Relaxed structures from a DFT study of the reaction Ti(NMe2)4 → Ti(NMe2)3* + NMe2* (dissociative adsorption) on bare Ni(111)

They can include metastable forms and reference structures, such as a clean host or a free molecule. Learned potentials proposed many of the starting structures, and made any amorphous part.

A slab (C8H24N4Ni64Ti, net moment 49.4 μB), relaxed in r2SCAN+rVV10 with the first 32 atoms held:
101
Lattice="9.8011 0 0 -4.9006 8.488 0 0 0 25" pbc="T T F"
Ni 0 1.415 6
Ni 2.45 1.415 6
Ni 4.901 1.415 6
Ni 7.351 1.415 6
Ni -1.225 3.537 6
Ni 1.225 3.537 6
Ni 3.675 3.537 6
Ni 6.126 3.537 6
Ni -2.45 5.659 6
Ni 0 5.659 6
Ni 2.45 5.659 6
Ni 4.901 5.659 6
Ni -3.675 7.781 6
Ni -1.225 7.781 6
Ni 1.225 7.781 6
Ni 3.675 7.781 6
Ni 1.225 0.707 8.001
Ni 3.675 0.707 8.001
Ni 6.126 0.707 8.001
Ni 8.576 0.707 8.001
Ni 0 2.829 8.001
Ni 2.45 2.829 8.001
Ni 4.901 2.829 8.001
Ni 7.351 2.829 8.001
Ni -1.225 4.951 8.001
Ni 1.225 4.951 8.001
Ni 3.675 4.951 8.001
Ni 6.126 4.951 8.001
Ni -2.45 7.073 8.001
Ni 0 7.073 8.001
Ni 2.45 7.073 8.001
Ni 4.901 7.073 8.001
Ni 7.358 0 9.969
Ni -1.206 2.112 9.966
Ni 1.253 2.093 10.013
Ni 3.66 2.094 10.016
Ni 6.12 2.111 9.965
Ni 0.003 4.239 9.968
Ni 2.456 4.232 9.968
Ni 4.909 4.237 9.969
Ni -2.443 4.254 9.966
Ni -3.657 6.393 10.017
Ni -1.229 6.394 10.015
Ni 1.225 6.367 9.968
Ni 3.689 6.365 9.97
Ni -4.861 8.478 10.018
Ni -0.025 8.479 10.013
Ni -2.444 8.485 10.199
Ni -0.016 1.423 11.935
Ni 4.932 1.427 11.931
Ni 7.361 1.423 11.932
Ni -1.224 3.527 11.939
Ni 6.146 3.525 11.933
Ni 1.22 3.56 11.93
Ni 3.691 3.559 11.936
Ni -2.436 5.623 11.935
Ni 0.028 5.631 11.933
Ni 4.895 5.63 11.931
Ni 2.457 5.653 11.938
Ni 1.263 7.772 11.931
Ni 3.66 7.77 11.935
Ni 2.45 1.472 12.278
Ni -3.706 7.745 12.293
Ni -1.162 7.744 12.272
H 3.392 3.851 14.189
H 4.869 5.491 14.164
H 3.546 7.35 14.219
H 1.39 7.786 14.158
H 9.078 0.503 14.344
N 2.428 1.985 14.264
N -4.158 7.449 14.307
N -0.702 7.526 14.255
H 5.396 0.793 14.416
H 4.493 2.488 14.408
H 1.066 3.594 14.4
H -1.36 5.507 14.399
H -3.196 5.558 14.436
H 0.315 2.014 14.479
H 0.376 5.735 14.502
Ti -2.453 8.481 14.52
C 3.512 2.871 14.687
C 5.666 6.039 14.699
C 4.331 7.97 14.689
C 0.515 8.222 14.676
C 1.193 2.574 14.793
C -0.592 6.167 14.797
H 3.475 3.051 15.77
H 5.483 5.914 15.774
H 4.175 7.928 15.776
H 0.684 8.104 15.754
H 1.229 2.617 15.891
H -0.65 6.186 15.896
H 4.216 1.135 16.52
N -2.467 8.483 16.489
H -4.208 7.413 17.002
C 3.498 0.677 17.198
C -3.372 7.927 17.465
H 3.101 1.475 17.846
H -0.847 8.474 17.852
H 1.116 0.223 18.121
H -2.86 7.205 18.123

A slab (C8H24N4Ni64Ti, net moment 49.5 μB), relaxed in r2SCAN+rVV10 with the first 32 atoms held:
101
Lattice="9.8011 0 0 -4.9006 8.488 0 0 0 25" pbc="T T F"
Ni 0 1.415 6
Ni 2.45 1.415 6
Ni 4.901 1.415 6
Ni 7.351 1.415 6
Ni -1.225 3.537 6
Ni 1.225 3.537 6
Ni 3.675 3.537 6
Ni 6.126 3.537 6
Ni -2.45 5.659 6
Ni 0 5.659 6
Ni 2.45 5.659 6
Ni 4.901 5.659 6
Ni -3.675 7.781 6
Ni -1.225 7.781 6
Ni 1.225 7.781 6
Ni 3.675 7.781 6
Ni 1.225 0.707 8.001
Ni 3.675 0.707 8.001
Ni 6.126 0.707 8.001
Ni 8.576 0.707 8.001
Ni 0 2.829 8.001
Ni 2.45 2.829 8.001
Ni 4.901 2.829 8.001
Ni 7.351 2.829 8.001
Ni -1.225 4.951 8.001
Ni 1.225 4.951 8.001
Ni 3.675 4.951 8.001
Ni 6.126 4.951 8.001
Ni -2.45 7.073 8.001
Ni 0 7.073 8.001
Ni 2.45 7.073 8.001
Ni 4.901 7.073 8.001
Ni -1.219 2.115 9.966
Ni 1.255 2.103 10.006
Ni 6.108 2.105 10.007
Ni -2.447 4.242 9.968
Ni 0.009 4.243 9.967
Ni 2.461 4.231 9.972
Ni 4.901 4.232 9.969
Ni -3.664 6.372 9.972
Ni -1.218 6.391 10.009
Ni 1.227 6.373 9.968
Ni 3.682 6.363 9.958
Ni -4.884 8.483 9.969
Ni 2.447 8.485 9.971
Ni 2.48 0.008 10.094
Ni 4.885 0.01 10.095
Ni 3.681 2.091 10.092
Ni -0.021 1.404 11.926
Ni 7.386 1.409 11.932
Ni -1.218 3.53 11.931
Ni 1.221 3.553 11.933
Ni 3.681 3.564 11.942
Ni 6.144 3.556 11.93
Ni -2.455 5.635 11.933
Ni 0.026 5.636 11.926
Ni 2.475 5.663 11.935
Ni 4.894 5.664 11.936
Ni -3.696 7.758 11.947
Ni 1.265 7.765 11.944
Ni 3.683 7.762 11.941
Ni 2.401 1.432 12.272
Ni 4.964 1.443 12.273
Ni -1.212 7.724 12.29
H 0.798 3.428 14.169
H 6.18 3.68 14.181
H -2.127 5.318 14.233
H 0.141 5.546 14.158
N 1.945 1.669 14.263
N 5.377 1.731 14.26
N -1.175 7.19 14.309
H 6.811 0.164 14.397
H -0.129 1.281 14.39
H 4.439 3.636 14.429
H 2.526 3.713 14.399
H -3.24 6.678 14.355
H 0.945 7.088 14.424
Ti 3.678 0.691 14.524
H 7.466 1.786 14.512
H -4.028 8.335 14.476
C 1.706 3.051 14.675
C 5.369 3.13 14.69
C -2.276 6.308 14.699
C 0.064 6.511 14.692
C 0.82 0.888 14.788
C 6.613 1.155 14.802
H 1.523 3.115 15.756
H 5.546 3.21 15.771
H -2.313 6.159 15.787
H 0.09 6.29 15.768
H 0.796 0.942 15.886
H 6.565 1.107 15.899
N 3.664 0.679 16.493
H 3.534 2.792 16.525
H -1.131 7.126 17.006
C 3.574 1.94 17.203
C -1.193 8.106 17.469
H 2.674 1.98 17.838
H 4.439 2.089 17.869
H -2.089 8.114 18.111
H -0.325 8.213 18.14

A slab (C8H24N4Ni64Ti, net moment 49.3 μB), relaxed in r2SCAN+rVV10 with the first 32 atoms held:
101
Lattice="9.8011 0 0 -4.9006 8.488 0 0 0 25" pbc="T T F"
Ni 0 1.415 6
Ni 2.45 1.415 6
Ni 4.901 1.415 6
Ni 7.351 1.415 6
Ni -1.225 3.537 6
Ni 1.225 3.537 6
Ni 3.675 3.537 6
Ni 6.126 3.537 6
Ni -2.45 5.659 6
Ni 0 5.659 6
Ni 2.45 5.659 6
Ni 4.901 5.659 6
Ni -3.675 7.781 6
Ni -1.225 7.781 6
Ni 1.225 7.781 6
Ni 3.675 7.781 6
Ni 1.225 0.707 8.001
Ni 3.675 0.707 8.001
Ni 6.126 0.707 8.001
Ni 8.576 0.707 8.001
Ni 0 2.829 8.001
Ni 2.45 2.829 8.001
Ni 4.901 2.829 8.001
Ni 7.351 2.829 8.001
Ni -1.225 4.951 8.001
Ni 1.225 4.951 8.001
Ni 3.675 4.951 8.001
Ni 6.126 4.951 8.001
Ni -2.45 7.073 8.001
Ni 0 7.073 8.001
Ni 2.45 7.073 8.001
Ni 4.901 7.073 8.001
Ni 0.005 0.011 9.979
Ni 2.449 0.021 10.019
Ni 4.899 -0.001 9.982
Ni 7.359 0.002 9.981
Ni -1.211 2.133 10.014
Ni 1.236 2.116 10.016
Ni 3.657 2.113 10.016
Ni 6.128 2.121 9.979
Ni -2.422 4.227 10.014
Ni -0.005 4.224 10.013
Ni 2.443 4.233 9.978
Ni 4.905 4.238 9.986
Ni -3.666 6.367 9.99
Ni -1.224 6.363 9.983
Ni 1.226 6.355 9.984
Ni 3.679 6.364 9.986
Ni 7.345 1.39 11.949
Ni 3.688 3.558 11.949
Ni 0.006 1.403 11.972
Ni 4.912 1.402 11.952
Ni 1.231 3.54 11.97
Ni 6.115 3.533 11.953
Ni -2.455 5.664 11.958
Ni 0.02 5.67 11.955
Ni 2.455 5.663 11.963
Ni 4.904 5.658 11.969
Ni -3.691 7.762 11.957
Ni -1.21 7.777 11.956
Ni 1.23 7.774 11.966
Ni 3.676 7.775 11.963
Ni 2.436 1.432 12.212
Ni -1.206 3.513 12.196
H 8.326 0.134 14.229
N 2.527 1.381 14.171
N -1.292 3.561 14.156
H 2.731 4.796 14.227
H -2.203 5.481 14.225
H 7.205 1.896 14.325
H 3.844 3.038 14.336
H -0.42 5.487 14.336
H -3.248 7.944 14.35
H -1.466 7.95 14.263
H 4.634 1.457 14.434
Ti 0.62 2.471 14.391
H 6.4 3.473 14.4
C -1.322 4.942 14.631
C 2.55 0.002 14.655
C 3.725 2.021 14.713
C 7.312 2.918 14.692
C 8.738 0.041 15.239
C 2.308 4.901 15.231
H 1.839 5.898 15.28
H 4.313 7.536 15.302
N -0.111 1.09 15.521
N 1.346 3.861 15.512
H -1.415 4.982 15.726
H 3.679 2.063 15.813
H 7.347 2.886 15.793
H -2.275 8.459 15.751
H 7.899 0.052 15.953
H 3.139 4.891 15.955
C 0.789 4.061 16.837
C 0.429 0.909 16.856
H 1.294 1.549 17.033
H -0.081 3.426 17.01
H 0.472 5.105 16.969
H -4.153 8.356 17.004
H -0.324 1.129 17.628
H 1.531 3.847 17.621

A slab (C8H24N4Ni64Ti, net moment 49.5 μB), relaxed in r2SCAN+rVV10 with the first 32 atoms held:
101
Lattice="9.8011 0 0 -4.9006 8.488 0 0 0 25" pbc="T T F"
Ni 0 1.415 6
Ni 2.45 1.415 6
Ni 4.901 1.415 6
Ni 7.351 1.415 6
Ni -1.225 3.537 6
Ni 1.225 3.537 6
Ni 3.675 3.537 6
Ni 6.126 3.537 6
Ni -2.45 5.659 6
Ni 0 5.659 6
Ni 2.45 5.659 6
Ni 4.901 5.659 6
Ni -3.675 7.781 6
Ni -1.225 7.781 6
Ni 1.225 7.781 6
Ni 3.675 7.781 6
Ni 1.225 0.707 8.001
Ni 3.675 0.707 8.001
Ni 6.126 0.707 8.001
Ni 8.576 0.707 8.001
Ni 0 2.829 8.001
Ni 2.45 2.829 8.001
Ni 4.901 2.829 8.001
Ni 7.351 2.829 8.001
Ni -1.225 4.951 8.001
Ni 1.225 4.951 8.001
Ni 3.675 4.951 8.001
Ni 6.126 4.951 8.001
Ni -2.45 7.073 8.001
Ni 0 7.073 8.001
Ni 2.45 7.073 8.001
Ni 4.901 7.073 8.001
Ni 0.016 0.028 10.017
Ni 2.444 0.027 10.016
Ni 4.898 -0.001 9.971
Ni 7.363 0.001 9.969
Ni -1.188 2.112 10.012
Ni 3.648 2.112 10.02
Ni 6.13 2.122 9.97
Ni -2.433 4.233 9.967
Ni 0.028 4.215 10.016
Ni 2.435 4.216 10.016
Ni 4.894 4.234 9.968
Ni -3.67 6.376 9.968
Ni -1.222 6.359 9.969
Ni 1.232 6.354 9.969
Ni 3.686 6.362 9.97
Ni 1.23 2.118 10.2
Ni 4.932 1.404 11.935
Ni 7.329 1.406 11.931
Ni -1.238 3.549 11.932
Ni 3.711 3.546 11.939
Ni 6.134 3.544 11.936
Ni -2.454 5.646 11.935
Ni 4.916 5.65 11.942
Ni 0.001 5.68 11.936
Ni 2.474 5.683 11.93
Ni -3.674 7.746 11.935
Ni -1.203 7.752 11.929
Ni 1.234 7.776 11.939
Ni 3.664 7.755 11.936
Ni -0.048 1.379 12.276
Ni 2.499 1.378 12.293
Ni 1.246 3.594 12.282
H 7.206 1.52 14.182
H 0.39 6.014 14.193
H -1.261 7.57 14.156
H 5.031 0.879 14.301
N 2.939 1.07 14.308
N -0.513 1.169 14.256
H 4.469 2.547 14.316
N 1.277 4.109 14.269
H -1.634 2.971 14.434
H -0.767 4.693 14.394
H 2.713 5.659 14.395
H 4.959 7.611 14.383
H -2.992 7.704 14.43
Ti 1.242 2.116 14.523
H 3.387 4.046 14.501
H 3.24 7.916 14.547
C 4.261 1.553 14.711
C 8.104 1.913 14.692
C 0.226 5.037 14.685
C -2.035 8.147 14.695
C 2.533 4.65 14.8
C 4.235 8.305 14.807
H 4.376 1.568 15.803
H 7.946 1.799 15.773
H 0.257 5.211 15.768
H -1.856 8.009 15.769
H 2.491 4.709 15.897
H 4.333 8.324 15.902
N 1.251 2.126 16.493
H -0.487 3.334 16.534
H 2.94 0.974 17.005
C 0.226 2.862 17.207
C 2.142 1.545 17.468
H 0.665 3.656 17.833
H -0.343 2.204 17.883
H 2.609 2.32 18.098
H 1.603 0.869 18.152

A slab (C8H24N4Ni64Ti, net moment 48.8 μB), relaxed in r2SCAN+rVV10 with the first 32 atoms held:
101
Lattice="9.8011 0 0 -4.9006 8.488 0 0 0 25" pbc="T T F"
Ni 0 1.415 6
Ni 2.45 1.415 6
Ni 4.901 1.415 6
Ni 7.351 1.415 6
Ni -1.225 3.537 6
Ni 1.225 3.537 6
Ni 3.675 3.537 6
Ni 6.126 3.537 6
Ni -2.45 5.659 6
Ni 0 5.659 6
Ni 2.45 5.659 6
Ni 4.901 5.659 6
Ni -3.675 7.781 6
Ni -1.225 7.781 6
Ni 1.225 7.781 6
Ni 3.675 7.781 6
Ni 1.225 0.707 8.001
Ni 3.675 0.707 8.001
Ni 6.126 0.707 8.001
Ni 8.576 0.707 8.001
Ni 0 2.829 8.001
Ni 2.45 2.829 8.001
Ni 4.901 2.829 8.001
Ni 7.351 2.829 8.001
Ni -1.225 4.951 8.001
Ni 1.225 4.951 8.001
Ni 3.675 4.951 8.001
Ni 6.126 4.951 8.001
Ni -2.45 7.073 8.001
Ni 0 7.073 8.001
Ni 2.45 7.073 8.001
Ni 4.901 7.073 8.001
Ni 2.448 0.023 10.003
Ni -1.221 2.121 9.975
Ni 1.242 2.13 10.013
Ni 3.671 2.101 9.994
Ni 6.123 2.115 9.978
Ni 0.025 4.238 10.008
Ni 2.441 4.239 9.991
Ni 4.904 4.239 9.976
Ni -2.433 4.268 9.999
Ni -3.636 6.364 10.009
Ni -1.22 6.37 10.017
Ni 1.217 6.373 10.006
Ni 3.68 6.358 9.97
Ni -4.891 8.479 9.973
Ni 0.012 8.474 10.01
Ni 2.434 8.467 10.016
Ni -0.051 1.369 11.934
Ni 7.347 1.412 11.949
Ni -1.216 3.513 11.933
Ni 6.141 3.529 11.942
Ni 3.742 3.559 11.931
Ni 2.482 5.656 11.94
Ni 4.923 5.658 11.943
Ni 3.692 7.758 11.943
Ni 4.927 1.422 11.96
Ni 0.028 5.639 11.964
Ni -3.67 7.78 11.954
Ni -1.244 7.852 11.98
Ni 2.434 1.437 12.126
Ni 1.229 3.531 12.107
Ni -2.41 5.649 12.186
Ni 1.229 7.751 12.198
N 1.832 2.514 13.667
H 3.563 3.723 13.949
H -0.083 1.63 13.966
Ti -0.82 7.086 14.081
H -0.957 3.877 14.219
N -2.237 5.546 14.172
H 2.027 5.6 14.221
N 1.225 7.544 14.182
C 0.848 1.849 14.519
C 2.907 3.032 14.509
H 7.122 3.489 14.451
H 3.226 6.894 14.459
H -3.734 6.997 14.542
H 7.354 0.726 14.616
H 5.62 1.077 14.556
H 5.501 5.321 14.594
C -1.89 4.223 14.68
C 2.196 6.579 14.687
C 6.356 0.332 14.868
H 1.217 0.894 14.909
H 3.548 2.233 14.9
C 6.341 5.985 14.853
H 0.566 2.491 15.369
H 2.501 3.604 15.359
H -1.755 4.235 15.773
H 2.117 6.463 15.778
H -3.327 5.976 15.944
N -1.161 7.675 15.899
H 6.291 0.208 15.959
H -0.107 5.838 16.015
H 2.723 0.985 16.237
C -0.55 6.61 16.666
C 3.186 0.172 16.785
H -1.278 6.092 17.311
H 0.264 6.978 17.31
H 3.961 0.606 17.44
H -2.48 8.222 17.447

A slab (C8H24N4Ni64Ti, net moment 48.9 μB), relaxed in r2SCAN+rVV10 with the first 32 atoms held:
101
Lattice="9.8011 0 0 -4.9006 8.488 0 0 0 25" pbc="T T F"
Ni 0 1.415 6
Ni 2.45 1.415 6
Ni 4.901 1.415 6
Ni 7.351 1.415 6
Ni -1.225 3.537 6
Ni 1.225 3.537 6
Ni 3.675 3.537 6
Ni 6.126 3.537 6
Ni -2.45 5.659 6
Ni 0 5.659 6
Ni 2.45 5.659 6
Ni 4.901 5.659 6
Ni -3.675 7.781 6
Ni -1.225 7.781 6
Ni 1.225 7.781 6
Ni 3.675 7.781 6
Ni 1.225 0.707 8.001
Ni 3.675 0.707 8.001
Ni 6.126 0.707 8.001
Ni 8.576 0.707 8.001
Ni 0 2.829 8.001
Ni 2.45 2.829 8.001
Ni 4.901 2.829 8.001
Ni 7.351 2.829 8.001
Ni -1.225 4.951 8.001
Ni 1.225 4.951 8.001
Ni 3.675 4.951 8.001
Ni 6.126 4.951 8.001
Ni -2.45 7.073 8.001
Ni 0 7.073 8.001
Ni 2.45 7.073 8.001
Ni 4.901 7.073 8.001
Ni 2.441 0.023 10.002
Ni 1.24 2.13 10.012
Ni 3.667 2.099 9.998
Ni 6.121 2.115 9.981
Ni 8.577 2.118 9.971
Ni 0.026 4.239 10.001
Ni 2.446 4.24 9.986
Ni 4.904 4.24 9.977
Ni -2.435 4.267 9.998
Ni -3.632 6.364 10.017
Ni -1.221 6.372 10.012
Ni 1.219 6.376 10.003
Ni 3.683 6.36 9.971
Ni -4.892 8.479 9.978
Ni 0.009 8.476 10.013
Ni 2.432 8.466 10.025
Ni -0.055 1.371 11.935
Ni -1.222 3.509 11.918
Ni 6.144 3.528 11.95
Ni 3.744 3.559 11.93
Ni 0.031 5.647 11.939
Ni 2.49 5.658 11.939
Ni 4.928 5.659 11.947
Ni 4.921 1.421 11.965
Ni 7.339 1.41 11.954
Ni -3.672 7.774 11.965
Ni 3.689 7.756 11.95
Ni -1.26 7.858 11.972
Ni 2.417 1.436 12.141
Ni 1.25 3.548 12.083
Ni -2.383 5.632 12.202
Ni 1.21 7.739 12.222
N 1.792 2.536 13.662
H -0.225 1.885 13.866
H 3.654 3.49 14.044
Ti -0.843 7.135 14.101
N -2.131 5.528 14.178
H 1.958 5.565 14.231
N 1.19 7.527 14.246
H -0.294 4.499 14.353
H 7.387 0.695 14.461
C 0.708 1.962 14.454
H -1.723 3.48 14.539
H 5.735 6.315 14.486
H 3.181 6.832 14.46
H 5.665 1.083 14.604
C 2.857 2.945 14.576
H 5.868 4.56 14.669
C 2.152 6.533 14.711
H 0.949 0.965 14.812
C -1.31 4.475 14.768
C 6.422 0.335 14.852
C 6.378 5.515 14.861
H 3.323 2.076 15.061
H 0.473 2.596 15.322
H 2.467 3.614 15.359
H -3.299 8.052 15.605
H 2.106 6.395 15.803
H 6.505 0.259 15.943
H -1.263 4.585 15.863
H 6.508 5.625 15.946
N -1.257 7.718 15.928
C -2.557 8.139 16.395
H 2.348 0.694 16.746
H 0.569 7.1 16.782
C -0.386 7.538 17.068
H -2.9 7.517 17.236
H 4.719 0 17.586
H -0.849 6.867 17.809

A slab (C8H24N4Ni64Ti, net moment 49.1 μB), relaxed in r2SCAN+rVV10 with the first 32 atoms held:
101
Lattice="9.8011 0 0 -4.9006 8.488 0 0 0 25" pbc="T T F"
Ni 0 1.415 6
Ni 2.45 1.415 6
Ni 4.901 1.415 6
Ni 7.351 1.415 6
Ni -1.225 3.537 6
Ni 1.225 3.537 6
Ni 3.675 3.537 6
Ni 6.126 3.537 6
Ni -2.45 5.659 6
Ni 0 5.659 6
Ni 2.45 5.659 6
Ni 4.901 5.659 6
Ni -3.675 7.781 6
Ni -1.225 7.781 6
Ni 1.225 7.781 6
Ni 3.675 7.781 6
Ni 1.225 0.707 8.001
Ni 3.675 0.707 8.001
Ni 6.126 0.707 8.001
Ni 8.576 0.707 8.001
Ni 0 2.829 8.001
Ni 2.45 2.829 8.001
Ni 4.901 2.829 8.001
Ni 7.351 2.829 8.001
Ni -1.225 4.951 8.001
Ni 1.225 4.951 8.001
Ni 3.675 4.951 8.001
Ni 6.126 4.951 8.001
Ni -2.45 7.073 8.001
Ni 0 7.073 8.001
Ni 2.45 7.073 8.001
Ni 4.901 7.073 8.001
Ni 2.451 0.012 10.007
Ni -1.212 2.115 9.975
Ni 1.241 2.104 9.988
Ni 3.67 2.125 10.013
Ni 6.128 2.13 9.976
Ni 0.007 4.235 9.974
Ni 2.48 4.23 9.992
Ni -2.461 4.265 10.012
Ni -1.249 6.363 9.991
Ni 1.238 6.359 9.957
Ni 3.706 6.355 9.999
Ni -4.883 8.472 9.973
Ni -0.007 8.484 9.965
Ni 2.468 8.482 9.972
Ni 4.89 4.249 10.081
Ni 6.126 6.35 10.084
Ni 4.971 1.376 11.934
Ni -1.216 3.502 11.938
Ni 1.184 3.554 11.926
Ni 0.035 5.667 11.912
Ni 2.437 5.667 11.918
Ni -1.214 7.795 11.926
Ni 1.245 7.773 11.921
Ni 3.682 7.807 11.939
Ni -0.013 1.398 11.96
Ni 7.369 1.408 11.96
Ni 6.145 3.511 11.961
Ni -3.665 7.819 12.016
Ni 2.464 1.414 12.102
Ni 3.686 3.474 12.135
Ni -2.374 5.632 12.177
Ni 4.843 5.638 12.227
N 2.984 2.462 13.691
H 1.37 3.847 13.848
Ti -3.588 6.882 14.129
H 4.667 1.26 14.162
N 4.525 5.842 14.219
H 0.093 6.039 14.186
H 3.239 7.53 14.225
N -1.997 5.664 14.252
H -0.903 7.485 14.339
C 1.838 3.01 14.408
H 7.18 3.649 14.471
H -0.886 3.901 14.55
H 2.429 5.977 14.469
C 3.764 1.666 14.639
H 1.073 2.254 14.592
H 5.271 3.9 14.574
C -0.823 6.44 14.656
C 3.34 6.549 14.701
C -1.857 4.331 14.836
H 3.161 0.832 15.022
H -0.392 0.799 15.122
C 4.785 4.708 15.112
H 2.13 3.442 15.379
H 4.082 2.266 15.503
H 3.843 4.329 15.508
H -0.681 6.407 15.746
N -3.806 7.937 15.747
H 3.396 6.691 15.788
H -1.897 4.374 15.936
C 0.126 0.484 16.032
H 5.4 5.004 15.978
H 0.606 1.368 16.478
H 9.172 0.135 16.753
H -2.493 6.66 16.793
C -3.116 7.543 16.957
H -2.464 8.346 17.338
H -3.829 7.299 17.76

A slab (C8H24N4Ni64Ti, net moment 49.2 μB), relaxed in r2SCAN+rVV10 with the first 32 atoms held:
101
Lattice="9.8011 0 0 -4.9006 8.488 0 0 0 25" pbc="T T F"
Ni 0 1.415 6
Ni 2.45 1.415 6
Ni 4.901 1.415 6
Ni 7.351 1.415 6
Ni -1.225 3.537 6
Ni 1.225 3.537 6
Ni 3.675 3.537 6
Ni 6.126 3.537 6
Ni -2.45 5.659 6
Ni 0 5.659 6
Ni 2.45 5.659 6
Ni 4.901 5.659 6
Ni -3.675 7.781 6
Ni -1.225 7.781 6
Ni 1.225 7.781 6
Ni 3.675 7.781 6
Ni 1.225 0.707 8.001
Ni 3.675 0.707 8.001
Ni 6.126 0.707 8.001
Ni 8.576 0.707 8.001
Ni 0 2.829 8.001
Ni 2.45 2.829 8.001
Ni 4.901 2.829 8.001
Ni 7.351 2.829 8.001
Ni -1.225 4.951 8.001
Ni 1.225 4.951 8.001
Ni 3.675 4.951 8.001
Ni 6.126 4.951 8.001
Ni -2.45 7.073 8.001
Ni 0 7.073 8.001
Ni 2.45 7.073 8.001
Ni 4.901 7.073 8.001
Ni 2.459 0.025 10.024
Ni 1.238 2.109 9.99
Ni 3.677 2.12 10.013
Ni 6.132 2.109 9.979
Ni 8.581 2.109 9.977
Ni 0.008 4.244 9.986
Ni 2.463 4.249 9.992
Ni 4.878 4.228 10.023
Ni 7.344 4.244 9.968
Ni -1.224 6.375 9.974
Ni 1.237 6.37 9.984
Ni 3.678 6.374 10.022
Ni 6.124 6.367 9.98
Ni 0.011 8.486 9.981
Ni 2.472 8.476 10.034
Ni 4.893 8.473 10.018
Ni -0.006 1.409 11.938
Ni -1.243 3.54 11.939
Ni 1.165 3.567 11.933
Ni 4.964 1.375 11.957
Ni 7.375 1.399 11.984
Ni 6.146 3.525 11.951
Ni -2.437 5.649 11.951
Ni 4.932 5.62 11.964
Ni -0.009 5.674 11.962
Ni 2.434 5.67 11.954
Ni -3.632 7.776 11.954
Ni -1.206 7.772 11.968
Ni 1.234 7.776 12.021
Ni 2.469 1.42 12.104
Ni 3.661 3.52 12.087
Ni 3.731 7.743 12.234
N 2.925 2.556 13.641
H 0.979 3.476 13.834
H 4.799 1.66 14.093
H 7.986 2.302 14.174
H 5.335 5.896 14.236
H -0.668 6.225 14.327
N 3.985 7.536 14.258
Ti 2.006 7.966 14.294
C 1.852 3.145 14.435
H 3.62 5.454 14.389
H -0.156 1.004 14.479
H -3.832 8.219 14.544
C 3.912 2.062 14.593
C 4.368 6.19 14.689
C -4.861 8.481 14.837
H 2.201 4.027 14.987
C 7.471 2.314 15.143
H 6.735 3.132 15.093
H 3.491 1.264 15.224
H 1.457 2.418 15.16
H 4.25 2.878 15.25
C -0.19 6.026 15.291
N 6.835 1.045 15.423
H -0.094 4.935 15.403
N 1.091 6.686 15.374
H 4.5 6.149 15.78
H 8.208 2.574 15.922
H 4.877 8.474 15.936
H -0.866 6.377 16.087
C 1.752 6.409 16.635
C 6.205 1.101 16.73
H 2.044 5.352 16.717
H 5.604 2.014 16.832
H 2.655 7.017 16.752
H 5.548 0.249 16.889
H 6.954 1.124 17.537
H 1.094 6.634 17.487
